compound	symmetry	system	theory	remark	result
hexagonal tungsten carbide	P6̄m2	He interstitial defect, most favorable position, He surrounded by 3 W and 6 C atoms	r2SCAN	-	net Bader charge of helium -0.09 e; helium atomic volume V from Bader partitioning 3.0 Å³
Hf₂Si₂O₅N₂ with an amorphous structure	-	one He atom, at rest in the deepest energy well of a single cell, centered 2.97 Å from the closest atom of the undisturbed matrix, with a closest contact of 2.98 Å between He and O	r2SCAN+rVV10	a learned potential made the glass	QTAIM charge of He -0.02 e; largest shift in position of a host atom 0.01 angstrom; energy cost of deforming the glass 0.00 eV
MgSiO₃ with an amorphous structure	-	one He atom, at rest in the deepest energy well of a single cell, centered 2.76 Å from the closest atom of the undisturbed matrix, with a closest contact of 2.77 Å between He and O	r2SCAN+rVV10	a learned potential made the glass	QTAIM charge of He -0.02 e; largest shift in position of a host atom 0.01 angstrom; energy cost of deforming the glass 0.00 eV
WO₃ with an amorphous structure	-	one He atom, at rest in the deepest energy well of a single cell, centered 3.51 Å from the closest atom of the undisturbed matrix, with a closest contact of 3.50 Å between He and O	r2SCAN+rVV10	a learned potential made the glass; its cells are open ones, with large voids	QTAIM charge of He 0.00 e; largest shift in position of a host atom 0.04 angstrom; energy cost of deforming the glass 0.00 eV
cubic aluminum	Fm3̄m	He interstitial defect, other low-energy He position, CN = 4 (Al), 1.72 Å to the nearest regular Al lattice site	r2SCAN	-	net Bader charge of helium -0.20 e; helium atomic volume V from Bader partitioning 5.5 Å³
a-SiOₓ (x = 1.5, Si₄₄O₆₆ model)	-	one He atom, at rest in the deepest energy well of a single cell, centered 3.04 Å from the closest atom of the undisturbed matrix, with a closest contact of 3.04 Å between He and O	r2SCAN+rVV10	the glass is a bond-switching model	QTAIM charge of He -0.01 e; largest shift in position of a host atom 0.01 angstrom; energy cost of deforming the glass 0.00 eV